DFT results

r²SCAN + spin-orbit coupling gives Ir6Sn5B2 (P-62m, hexagonal) (remark: The undoped crystal's own electrons and holes change the coefficient by 10 μV/K or more up to 10²¹ per cm³ at 300 K, up to 10²¹ at 600 K and up to 10²¹ at 900 K, and the second set's often at heavier doping and lower temperature too. Those values, of which some even have their sign reversed, hang on the overlap, and on giving electrons and holes the same relaxation time. r2SCAN can close a real gap. HSE06 gives these bands no gap) an intrinsic electrical conductivity in the a direction divided by the relaxation time at 300 K of 140 ×10¹⁸ per Ω m s, an intrinsic electrical conductivity in the a direction divided by the relaxation time at 600 K of 140 ×10¹⁸ per Ω m s, an intrinsic electrical conductivity in the a direction divided by the relaxation time at 900 K of 140 ×10¹⁸ per Ω m s, an intrinsic electrical conductivity in the c direction divided by the relaxation time at 300 K of 240 ×10¹⁸ per Ω m s, an intrinsic electrical conductivity in the c direction divided by the relaxation time at 600 K of 240 ×10¹⁸ per Ω m s and an intrinsic electrical conductivity in the c direction divided by the relaxation time at 900 K of 250 ×10¹⁸ per Ω m s.
r²SCAN + spin-orbit coupling gives AgCdAlTe3 (Cm, monoclinic) (remark: The undoped crystal's own electrons and holes change the coefficient by 10 μV/K or more up to 10¹⁸ per cm³ at 900 K, and the second set's often at heavier doping and lower temperature too. Those values hang on the gap, and on giving electrons and holes the same relaxation time. r2SCAN usually makes a gap too narrow. HSE06 gives these bands a gap of 1.22 eV) an intrinsic σ/τ along the most conductive axis at 600 K of 0.0012 ×10¹⁸ per Ω m s, an intrinsic σ/τ along the most conductive axis at 900 K of 0.044 ×10¹⁸ per Ω m s, a σ2/τ (undoped, 600 K) of 0.00057 ×10¹⁸ per Ω m s, a σ2/τ (undoped, 900 K) of 0.016 ×10¹⁸ per Ω m s, an electrical conductivity divided by relaxation time (undoped, third-best conducting axis, 600 K) of 0.00043 ×10¹⁸ per Ω m s and an electrical conductivity divided by relaxation time (undoped, third-best conducting axis, 900 K) of 0.011 ×10¹⁸ per Ω m s.